Computed values

Formula, Symmetry, Case, Functional, Remark, Result
VMo2GeSi5, Cm, "(010) surface, 4.5 Å film", r2SCAN meta-GGA, doubtful: it includes the strain energy of another functional's geometry, surface energy 2.0 J/m2
orthorhombic ZrTiO₄ (zirconium titanate), Pmma, "(100) surface, 5.8 Å thin film", LDA+U, -, electron affinity 4.1 eV
trigonal GaBP₂ (112̄0) surface, P3m1, 5.2 Å thin film, PET-MAD-S 1.6 (machine-learned potential), -, surface energy 0.8 J/m2
monoclinic SnGeSb₄Te₈, C2/m, -, HSE06@PBE, "doubtful: the step to a band edge, which was taken from another method's bands, may not hold here", calculated smallest direct gap 0.287 eV